We ran r²SCAN on AgLa₂Ni₂ (Cmmm) (remark: metallic, and in good metals electrons carry most of the heat) and found that its B/G is 3.62, its longitudinal sound velocity is 3.40 km/s, its sound velocity vT (shear mode) is 1.53 km/s, its average speed of sound is 1.72 km/s, its Debye temperature (ΘD) is 183 K and its minimum phonon thermal conductivity is 0.46 W/m·K. We ran r²SCAN on YB3O6 (Ibam) and found that its B/G is 2.42, its longitudinal sound velocity is 8.07 km/s, its sound velocity vT (shear mode) is 4.17 km/s, its average speed of sound is 4.67 km/s, its Debye temperature (ΘD) is 649 K and its minimum phonon thermal conductivity is 2.0 W/m·K. When boron oxide-II is calculated with r²SCAN, the B/G is 1.02, the longitudinal sound velocity is 11.4 km/s, the sound velocity vT (shear mode) is 7.42 km/s, the average speed of sound is 8.13 km/s, the Debye temperature (ΘD) is 1240 K and the minimum phonon thermal conductivity is 3.8 W/m·K. Experiment gives B2O3 (amorphous) a longitudinal speed of sound of 3.47 km/s (290 K) and a Debye temperature of 276 K (from elastic constants). Experiment gives B2O3 (amorphous, glass) a transverse speed of sound of 1.933 km/s (ultrasonic). We ran r²SCAN+U on manganese dioxide (Pbcn) and found that its B/G is 1.58, its longitudinal sound velocity is 8.95 km/s, its sound velocity vT (shear mode) is 5.24 km/s, its average speed of sound is 5.81 km/s, its Debye temperature (ΘD) is 828 K and its minimum phonon thermal conductivity is 2.5 W/m·K. We ran r²SCAN on Ti8GeSi7 (P-1) (remark: metallic, and in good metals electrons carry most of the heat) and found that its B/G is 1.50, its longitudinal sound velocity is 7.96 km/s, its sound velocity vT (shear mode) is 4.73 km/s, its average speed of sound is 5.24 km/s, its Debye temperature (ΘD) is 634 K and its minimum phonon thermal conductivity is 1.6 W/m·K. We ran r²SCAN+rVV10 on C₂₀H₂₄CuN₂O₄ (P1̄) and found that its B/G is 2.14, its longitudinal sound velocity is 4.17 km/s, its sound velocity vT (shear mode) is 2.23 km/s, its average speed of sound is 2.50 km/s, its Debye temperature (ΘD) is 366 K and its minimum phonon thermal conductivity is 1.2 W/m·K. We ran r²SCAN+U on CrO₄ScZn (Imma) and found that its B/G is 2.28, its longitudinal sound velocity is 7.62 km/s, its sound velocity vT (shear mode) is 4.01 km/s, its average speed of sound is 4.48 km/s, its Debye temperature (ΘD) is 599 K and its minimum phonon thermal conductivity is 1.8 W/m·K. We ran r²SCAN on Ga₅LaSc₄ (P4/mmm) (remark: metallic, and in good metals electrons carry most of the heat) and found that its B/G is 2.11, its longitudinal sound velocity is 4.76 km/s, its sound velocity vT (shear mode) is 2.57 km/s, its average speed of sound is 2.86 km/s, its Debye temperature (ΘD) is 314 K and its minimum phonon thermal conductivity is 0.74 W/m·K. We ran r²SCAN on Fe₄Ge₇Hf₄ (I4/mmm) (remark: metallic, and in good metals electrons carry most of the heat) and found that its B/G is 1.55, its longitudinal sound velocity is 5.00 km/s, its sound velocity vT (shear mode) is 2.94 km/s, its average speed of sound is 3.26 km/s, its Debye temperature (ΘD) is 391 K and its minimum phonon thermal conductivity is 0.98 W/m·K. We ran r²SCAN on InRh₃V₂ (P4/mmm) (remark: metallic, and in good metals electrons carry most of the heat) and found that its B/G is 2.22, its longitudinal sound velocity is 5.73 km/s, its sound velocity vT (shear mode) is 3.04 km/s, its average speed of sound is 3.39 km/s, its Debye temperature (ΘD) is 413 K and its minimum phonon thermal conductivity is 1.1 W/m·K. We ran r²SCAN on Al₄CuIr₃La₂ (P4̄m2) (remark: metallic, and in good metals electrons carry most of the heat) and found that its B/G is 5.68, its longitudinal sound velocity is 4.12 km/s, its sound velocity vT (shear mode) is 1.56 km/s, its average speed of sound is 1.77 km/s, its Debye temperature (ΘD) is 197 K and its minimum phonon thermal conductivity is 0.57 W/m·K. When La₂PdSn₆ (Amm2) is calculated with r²SCAN (remark: metallic, and in good metals electrons carry most of the heat), the B/G is 1.67, the longitudinal sound velocity is 3.97 km/s, the sound velocity vT (shear mode) is 2.29 km/s, the average speed of sound is 2.54 km/s, the Debye temperature (ΘD) is 251 K and the minimum phonon thermal conductivity is 0.52 W/m·K. When ZnFeSnO4 (Imma) is calculated with r²SCAN+U, the B/G is 4.54, the longitudinal sound velocity is 5.80 km/s, the sound velocity vT (shear mode) is 2.39 km/s, the average speed of sound is 2.71 km/s, the Debye temperature (ΘD) is 354 K and the minimum phonon thermal conductivity is 1.1 W/m·K. When Ca2(O2)F2 (C2/m) is calculated with r²SCAN, the B/G is 2.04, the longitudinal sound velocity is 6.88 km/s, the sound velocity vT (shear mode) is 3.75 km/s, the average speed of sound is 4.18 km/s, the Debye temperature (ΘD) is 531 K and the minimum phonon thermal conductivity is 1.5 W/m·K. We ran r²SCAN+rVV10 on IP₇Sr₂ (P2₁3) and found that its B/G is 2.83, its longitudinal sound velocity is 3.79 km/s, its sound velocity vT (shear mode) is 1.86 km/s, its average speed of sound is 2.09 km/s, its Debye temperature (ΘD) is 214 K and its minimum phonon thermal conductivity is 0.49 W/m·K. We ran r²SCAN on K₆MgO₄ (P6₃mc) and found that its B/G is 1.93, its longitudinal sound velocity is 5.00 km/s, its sound velocity vT (shear mode) is 2.77 km/s, its average speed of sound is 3.09 km/s, its Debye temperature (ΘD) is 348 K and its minimum phonon thermal conductivity is 0.84 W/m·K.